With PBEsol on HSE06 geometries, we obtain for interstitial H (charge +1; 3.9 Å into the orthorhombic Hf0.5Zr0.5O2 from the interface; nearest its centre are H at 0.0 Å, O at 1.0 Å and O at 2.1 Å) in a stack of orthorhombic Hf0.5Zr0.5O2(100) on amorphous SiO2 (remark: atoms' shifts narrowly missed their lab check; one small model of the interface; the alloy is an ordered stand-in) a defect-induced initial-state O 1s core-level shift for one atom 3.4 Å from the defect center of 0.14 eV and a defect-induced initial-state O 1s core-level shift for one atom 3.6 Å from the defect center of 0.16 eV.

With PBEsol on HSE06 geometries, we obtain for interstitial O (charge +1; spin moment 1 μB; 2.2 Å into the amorphous Al2O3 from the interface; nearest its centre are O at 0.0 Å, O at 1.3 Å and Al at 2.0 Å) in a stack of amorphous Al<sub>2</sub>O<sub>3</sub> on an amorphous InGa<sub>3</sub>Zn<sub>2</sub>O<sub>8</sub> substrate (remark: atoms' shifts narrowly missed their lab check; one small model of the interface; includes a wider rearrangement of the stack) a defect-induced chemical shift of the oxygen 1s binding energy (initial state, one atom, lower-valued of 2 environments at 2.7 Å from the defect centre) of 0.02 eV, a defect-induced initial-state O 1s binding-energy shift for one atom 2.7 Å from the defect center (higher-valued of 2 site types at that distance) of 0.58 eV, a defect-induced initial-state O 1s core-level shift for one atom 2.8 Å from the defect center of 0.02 eV, a defect-induced initial-state In 3d core-level shift for one atom 2.9 Å from the defect center of 0.03 eV, a defect-induced initial-state Al 2p core-level shift for one atom 3.1 Å from the defect center of 0.32 eV and a defect-induced chemical shift of the aluminum 2p binding energy (initial state, one atom, lower-valued of 2 environments at 3.2 Å from the defect centre) of 0.33 eV.

Calculations on interstitial H (charge -1; 4.1 Å into the amorphous SiO2 from the interface; nearest its centre are H at 0.0 Å, Si at 1.5 Å and O at 2.5 Å) in a stack of monoclinic HfO<sub>2</sub>(001) slab supported on non-crystalline SiO<sub>2</sub> with PBEsol on HSE06 geometries (remark: atoms' shifts narrowly missed their lab check; one small model of the interface) yield a defect-induced initial-state O 1s core-level shift for one atom 3.5 Å from the defect center of -0.13 eV, a defect-induced initial-state Si 2p core-level shift for one atom 3.6 Å from the defect center of -0.05 eV, a defect-induced initial-state Si 2p core-level shift for one atom 3.7 Å from the defect center of -0.26 eV, a defect-induced initial-state O 1s core-level shift for one atom 3.8 Å from the defect center of -0.09 eV, a defect-induced initial-state O 1s core-level shift for one atom 3.9 Å from the defect center of -0.02 eV and a defect-induced initial-state O 1s core-level shift for one atom 4.0 Å from the defect center of 0.04 eV.

With PBEsol on HSE06 geometries, we obtain for interstitial H (charge +1; 1.0 Å into the amorphous InGaZnO4 from the interface; nearest its centre are H at 0.0 Å, O at 1.0 Å and O at 2.0 Å) in a stack of amorphous HfO<sub>2</sub> on an amorphous InGaZnO<sub>4</sub> substrate (remark: atoms' shifts narrowly missed their lab check; one small model of the interface) a defect-induced initial-state O 1s core-level shift for one atom 1.0 Å from the defect center of 1.75 eV, a defect-induced initial-state O 1s core-level shift for one atom 2.0 Å from the defect center of 0.39 eV, a defect-induced initial-state Ga 2p core-level shift for one atom 2.2 Å from the defect center of 0.61 eV, a defect-induced initial-state Zn 2p core-level shift for one atom 2.3 Å from the defect center of 0.51 eV, a defect-induced initial-state Zn 2p core-level shift for one atom 2.5 Å from the defect center of 0.34 eV and a defect-induced initial-state O 1s core-level shift for one atom 2.8 Å from the defect center of 0.31 eV.